Computed values

The (111) surface of Cr3Al [Pm-3n] (ending in half a plane of Cr over Al) was studied in r²SCAN, where its local magnetic moment of the topmost Cr atoms equals 3.55 Bohr magnetons.
Within r²SCAN, a (11-20) slab of La3NiAlS7 [P63, No. 173] (a half layer of S termination above a half layer of Ni2Al2S2, a half layer of S and La) is found to have a local magnetic moment of the topmost Ni atoms of 1.27 Bohr magnetons.
Within r²SCAN, a (110) slab of Heusler Pd2MnAl [Fm-3m, No. 225] (Pd2MnAl termination above Pd2MnAl) is found to have a local magnetic moment of the topmost Mn atoms of 4.30 Bohr magnetons.
A (010) slab of wurtz-stannite Cu2MnSiSe4 (2 Se termination above 2 Cu) was studied in r²SCAN, where its local magnetic moment of the topmost Mn atoms equals 4.27 Bohr magnetons.
A (001) slab of AgCuInF6 [C2/c, No. 15] (a half layer of Ag termination above F) was studied in r²SCAN, where its local magnetic moment of the topmost Cu atoms equals 0.77 Bohr magnetons.
Within r²SCAN, the (10-10) surface of GdPdSb [P63mc] (ending in half a plane of Gd over PdSb) is found to have a local magnetic moment of the topmost Gd atoms of 7.08 Bohr magnetons.
The (110) surface of FeTe2 [Pa-3] (ending in half a plane of Te over FeTe and Te) was studied in r²SCAN, where its local magnetic moment of the topmost Fe atoms equals 3.29 Bohr magnetons.
Within r2SCAN+U+rVV10, a (010) slab of C4H6Mn2O6 [P21/c, No. 14] (O (out of H2O) termination above 2 H (out of H2O), O, C, Mn, C, HO, HO, C, Mn, C, O, H2O, H2O and O) is found to have a local magnetic moment of the topmost Mn atoms of 3.98 Bohr magnetons.
Within r2SCAN+U, a (101) slab of rutile-type cobalt(II) fluoride (F termination above Co) is found to have a local magnetic moment of the topmost Co atoms of 2.57 Bohr magnetons.
The (100) surface of Mn2Si(P2O7)2 [C2/c] (ending in Mn over O) was studied in r2SCAN+U, where its local magnetic moment of the topmost Mn atoms equals 4.10 Bohr magnetons.
Within r2SCAN+U, the (31-42) surface of Sr6BiFe(BO3)6 [R-3] (ending in 2 O over O) is found to have a local magnetic moment of the topmost Fe atoms of 3.93 Bohr magnetons.
A (010) slab of CaLaBiFeO6 [Pc, No. 7] (O termination above O and CaO) was studied in r²SCAN, where its local magnetic moment of the topmost Fe atoms equals 3.59 Bohr magnetons.